bare TiN(100) versus amorphous SiO2 with 4.1 OH per nm², initial uptake of MoOCl4 after the inhibitor pyridine (100 Pa; a full layer wherever it stays), precursor partial pressure 10 Pa by transition-state theory on optB88-vdW//r2SCAN+rVV10 (no better than guessing on published processes) (remark: r2SCAN+rVV10 missed its lab check on sticking probabilities; first steps on ideal surfaces, not a film's selectivity; one patch of a glass that a learned potential made; the limits are for a further step that takes 1 s or no time; the slab has a lower form; this approach missed its lab check on selectivity; uptake on TiN(100) may be too high) => lower bound on log10 of the TiN(100):SiO2 uptake-rate ratio at 550 °C -2.4, upper bound on log10(r_TiN(100)/r_SiO2) at 550 °C 2.4